Calculated properties

Q: What does DFT-HSE06 give for the (100) surface of HfTa2Nb2C5 (C2/m) (10.6 Å film)?
A: The calculated band gap is 0.00 eV.

Q: What does PET-OMAD-S (machine-learned potential) give for Sc2ZrTi3Nb2C8 (C2/m)?
A: The transverse speed of sound in a polycrystal is 5.247 km/s and the elastic Debye temperature is 777.2 K.

Q: What does DFT-r2SCAN give for Mg2AuSn (P4/mmm)?
A: The density of states within about 0.4 eV of the Fermi level is 0.306 states/eV per atom.

Q: What does PET-OMat-S (machine-learned potential) give for the ZrCuGe(0 0 1) surface (Pnma) (d_slab = 14.6 Å)?
A: The surface energy is 1.79 J/m².

Task: estimate the DFT-HSE06 result for a neutral P-on-Ga antisite (site 1 of 2) in InGa2P3 (R3) (24-atom cell).
Answer: calculated widest gap near the Fermi level 0.626 eV and calculated gap between filled and empty levels 0.597 eV

Q: What does DFT-PBEsol give for the Li3AcBi2(11-20) surface (P-3m1) (d_slab = 4.8 Å)?
A: The surface energy is 0.62 J/m².

Q: What does SevenNet-0 (machine-learned potential) give for IrNi (I41/amd) (remark: without LO-TO splitting)?
A: The highest zone-center phonon frequency is 209 cm⁻¹.

Q: What does DFT-r2SCAN give for an Au_Zn center (site 2 of 2) in CdHgZnS3 (Pmm2) (substitution level 1/4)?
A: The substitution energy is 2.78 eV.

Task: estimate the DFT (LDA) result for a P_S center (4-fold site) in Sc3S4 (P-1) (substitution level 1/16) (remark: doubtful: it includes the strain energy of another functional's geometry).
Answer: substitution energy 2.10 eV

Q: What does DFT-HSE06 give for CuAg3Ga2Al2Te8 (C2)?
A: The mean distance from Cu to its 4 nearest neighbours is 2.616 Å and the mean distance from Ag to its 4 nearest neighbours is 2.762 Å.

Task: estimate the DFT-r2SCAN result for the NbV2W3Mo6(0 1 0) surface (Cmmm) (d_slab = 14.0 Å).
Answer: calculated band gap 0.00 eV

Task: estimate the DFT-PBEsol result for Ni2In3 (P-3m1).
Answer: density of states within about 0.2 eV of the Fermi level 0.333 states/eV per atom

Task: estimate the DFT-PBEsol result for the TaV5C4(1 0 0) surface (C2/m) (d_slab = 6.1 Å).
Answer: surface energy 2.59 J/m²

Q: What does optB86b-vdW give for the WCrB(1 0 0) surface (Immm) (d_slab = 9.1 Å)?
A: The density of states within about 0.2 eV of the Fermi level is 0.692 states/eV per atom.

Q: What does DFT-PBEsol give for Rh3Cu3S8 (R-3m)?
A: The density of states within about 0.4 eV of the Fermi level is 0.634 states/eV per atom.

Q: What does PBEsol+DMFT give for a Rh_Co center (6-fold site) in YCo4Al (P-6m2) (substitution level 1/24)?
A: The largest lasting moment of a d shell in the paramagnet is 0.647 μB and the largest instantaneous moment of a d shell is 1.577 μB.